Calculated properties

Formula & Symmetry & Method & Remark & Result \\
\hline
triclinic C$_{42}$H$_{24}$N$_{16}$S$_2$ & P$\bar{1}$ & r2SCAN+D3(BJ) & - & B$_0$ 14 GPa \\
KRb5Ag2Br4 & C2/m & PBEsol & doubtful & hole conductivity effective mass (directional harmonic mean) 1.498 m_0 \\
trigonal VSn$_2$S$_5$Se & P3m1 & rev-vdW-DF2 & - & magnetic moment per atom 0.1 μB per atom \\
tetragonal HfZrTaO$_6$ & I4mm & r2SCAN & - & density of states within about 0.4 eV of the Fermi energy 0.446 states/eV per atom \\